First-principles data

According to HSE06, the Ag_Ga defect in zinc-blende GaSb (with 12.5% silver) (remark: doubtful: the moment doesn't fit the electron count, so bands are partly filled on this k-mesh) has a computed occupied-unoccupied gap of 0.000 eV, a total spin magnetic moment of the cell of 0.750 μB and a maximum local spin moment of 0.121 μB. At the r²SCAN level, the Pd_Zn defect in sanmartinite (ZnWO4) (substitution level 1/4) shows a total spin magnetic moment of the cell of 2 μB and a maximum local spin moment of 1.320 μB. According to HSE06, the Ba_K defect (site 1 of 2) in Cs3RbK2Sb2 [P3m1] (substitution level 1/8) (remark: doubtful: it includes the strain energy of another functional's geometry) has a substitution energy E_sub of -0.5 eV. According to HISS, a neutral C-on-Si antisite (site 2 of 2) in NbSi4C5 [I-4m2] (50-atom cell) has a near-Fermi-level density of states (DOS, window half-width ≈ 0.4 eV) of 0.155 states/eV per atom. According to r²SCAN, the (1 1 0) surface of ordered Cd0.5Zn0.5S [Pmc21] (film 3.4 angstroms in thickness) has a computed lowest direct band-gap energy E_dir of 2.769 eV. According to r2SCAN+rVV10+SOC, Ir3Al4 [R-3m] has a formation energy per atom of -0.9 eV per atom. At the SCAN level, the (11-20) surface of MgPbSSe [P-6m2] (film 8.0 angstroms in thickness) (remark: doubtful: it includes the strain energy of another functional's geometry) shows an E_surf of 0.3 J m-2. At the r²SCAN level, the Mo_As defect in Co2AsO4Cl [P21/m] (substitution level 1/4) shows a computed largest spacing between adjacent energy levels near the Fermi level of 0.694 eV and a computed occupied-unoccupied gap of 0.190 eV. At the SevenNet-0 (machine-learned potential) level, Ag2PdO2 [Immm] shows a formation energy per atom of -0.2 eV per atom. At the HSE06 level, CaPtPdAl2 [P4/nmm] shows a near-Fermi-level density of states (DOS, window half-width ≈ 0.4 eV) of 0.381 states/eV per atom. At the optB86b-vdW level, the O_i^{0} defect in SrMgS2O8 [R-3] (calculated in a cell of 48 atoms) shows a computed largest spacing between adjacent energy levels near the Fermi level of 5.189 eV and a computed occupied-unoccupied gap of 5.189 eV. According to PBEsol, Gd2Te3 [Pnma] has a lattice parameter a of 11.93 Å, a unit-cell parameter b of 4.279 Å, a c of 11.62 Å, a density ρ of 7.811 g/cc, an average distance from each atom to its closest neighbor of 3.092 Å and a shortest nearest-neighbor distance of 3.078 Å. When it is measured, the density is 7.7 g/cm³ (orthorhombic, 298 K). According to PBEsol+D3(BJ), Ga substituting for Zn in ZnBr2 [I-42d] (1 in 10) has a total spin magnetic moment of the cell of 1 μB and a maximum local spin moment of 0.321 μB. According to r²SCAN, Ti3SnN [Cmcm] has a near-Fermi-level density of states (DOS, window half-width ≈ 0.4 eV) of 0.599 states/eV per atom. According to HSE06, the Ru_Ti defect in tialite (Al2TiO5) (with 25% ruthenium) (remark: doubtful: two programs disagree under PBEsol) has a maximum local spin moment of 1.285 μB. According to PBEsol, CdHg2ZnS4 [I-42m] (remark: without LO-TO splitting) has a maximum zone-center phonon frequency (no LO-TO splitting) of 299 cm⁻¹.